First-principles data

Task: estimate the PET-OMat-S (machine-learned potential) result for Zn₂Zr₄S in No. 12.
Answer: formation energy -0.62 eV/atom

Q: What does PET-OMAD-S (machine-learned potential) give for a two-dimensional (2D) nanosheet of Zr₂Hf₃S₄Se₆ in No. 8 (layer count 1) (remark: doubtful: it includes the strain energy of another functional's geometry)?
A: The formation energy is -1.42 eV/atom.

Task: estimate the DFT-r2SCAN result for SrAsO₃ in No. 12.
Answer: formation energy -2.09 eV/atom

Task: estimate the DFT (LDA) result for AlYMg in No. 189 (remark: doubtful: it includes the strain energy of another functional's geometry).
Answer: formation energy -0.33 eV/atom

Q: What does r²SCAN+SOC give for Pd₂LaMg₂ in No. 139 (remark: doubtful: it includes the strain energy of another functional's geometry)?
A: The formation energy is -0.66 eV/atom.

Task: estimate the DFT (LDA) result for MoRhO₅ in No. 51 (remark: doubtful: it includes the strain energy of another functional's geometry).
Answer: formation energy -1.76 eV/atom

Task: estimate the DFT-PBEsol result for AlNi₅ in No. 59.
Answer: formation energy -0.28 eV/atom

Task: estimate the DFT-r2SCAN result for ordered Sc₀.₆Ga₀.₄N in No. 71.
Answer: formation energy -1.32 eV/atom

Q: What does DFT-HSE06 give for AuBaSbTe₃ in No. 11?
A: The formation energy is -0.72 eV/atom.

Q: What does MACE-MPA-0 (machine-learned potential) give for NiYGe₂ in No. 63?
A: The formation energy is -0.71 eV/atom.

Q: What does DFT-HSE06 give for Sn₂Pb₄Te₃Se₃ in No. 12?
A: The formation energy is -0.45 eV/atom.

Task: estimate the SOGGA result for PdCaGe₂ in No. 63 (remark: doubtful: it includes the strain energy of another functional's geometry).
Answer: formation energy -0.67 eV/atom